{"formula": "aqueous conversion of [Ga(HO2)(OH)(H2O)4]⁺ (octahedral, singlet, ligand bound by 1 O, protonated at O) to [Ga(HO2)(OH)(H2O)3]⁺ (trigonal bipyramidal, singlet, ligand bound by 1 O, protonated at O)", "case": "balanced by liquid water; ligand, in any protonation state: peroxide", "xc": "r2SCAN-D4/SMD//B3LYP-D4 with no outer waters", "remark": "not checked against measurements", "standard ΔG at 25 °C [kJ mol⁻¹]": 14.9}
{"formula": "aqueous conversion of [In(S2O3)(H2O)5]⁺ (octahedral, singlet, ligand bound by 1 S) to [In(S2O3)(H2O)6]⁺ (pentagonal bipyramidal, singlet, ligand bound by 1 S)", "case": "balanced by liquid water; ligand, in any protonation state: thiosulfate", "xc": "ωB97M-V/SMD//B3LYP-D4 with 12 explicit outer waters and a learned potential's vibrations", "remark": "not checked against measurements; unsure by about 10 kJ/mol; a structure keeps a stray imaginary mode", "standard ΔG at 25 °C [kJ mol⁻¹]": 7.0}
{"formula": "aqueous conversion of [Mn(C3H4N2)(OH)(H2O)4]⁺ (distorted octahedral, sextet, ligand bound by 1 ring N, protonated at ring N) to [Mn(C3H4N2)(OH)(H2O)3]⁺ (trigonal bipyramidal, sextet, ligand bound by 1 ring N, protonated at ring N)", "case": "balanced by liquid water; ligand, in any protonation state: imidazole", "xc": "PBE0-D3(BJ)/SMD//B3LYP-D4 with no outer waters", "remark": "not checked against measurements", "standard ΔG at 25 °C [kJ mol⁻¹]": -7.4}
{"formula": "the aqueous conversion of [Co(C4H5O6)(H2O)4]⁺ (octahedral, quartet, ligand bound by 1 alcohol OH and 1 carboxyl O, protonated at alcohol O, carboxyl O and coordinated alcohol O) to [Co(C4H5O6)(H2O)3]⁺ (octahedral, quartet, ligand bound by 2 alcohol OH and 1 carboxyl O, protonated at carboxyl O and coordinated alcohol O ×2)", "case": "balanced by liquid water; ligand, in any protonation state: L-tartrate", "xc": "ωB97M-V/SMD//B3LYP-D4 with no outer waters", "remark": "not checked against measurements", "standard ΔG at 25 °C [kJ mol⁻¹]": 7.0}
{"formula": "aqueous conversion of [CoF3(H2O)3] (octahedral, singlet) to [CoF3(H2O)3] (octahedral, quintet)", "xc": "r2SCAN-D4/SMD//B3LYP-D4 with no outer waters", "remark": "not checked against measurements", "standard ΔG at 25 °C [kJ mol⁻¹]": -19.1}
{"formula": "aqueous conversion of [Cu(OH)2(H2O)3] (square pyramidal, doublet) to [Cu(OH)2(H2O)2] (square planar, doublet)", "case": "liquid water as the balancing species", "xc": "LC-ωPBE-D3(BJ)/SMD//B3LYP-D4 with no outer waters", "remark": "not checked against measurements", "standard ΔG at 25 °C [kJ mol⁻¹]": -5.4}
{"formula": "aqueous conversion of [Bi(OH)(H2O)5]²⁺ (pentagonal pyramidal, singlet) to [Bi(OH)(H2O)4]²⁺ (square pyramidal, singlet)", "case": "liquid water as the balancing species", "xc": "r2SCAN-D4/SMD//B3LYP-D4 with no outer waters", "remark": "not checked against measurements", "standard ΔG at 25 °C [kJ mol⁻¹]": 7.6}
{"formula": "aqueous conversion of [Hf(C2H4NO2)(OH)4]⁻ (distorted octahedral, singlet, ligand bound by 1 amine N and 1 carboxyl O) to [Hf(C2H4NO2)(OH)4(H2O)]⁻ (octahedral, singlet, ligand bound by 1 carboxyl O)", "case": "balanced by liquid water; ligand, in any protonation state: glycinate", "xc": "PBE0-D3(BJ)/SMD//B3LYP-D4 with no outer waters", "remark": "not checked against measurements", "standard ΔG at 25 °C [kJ mol⁻¹]": 25.0}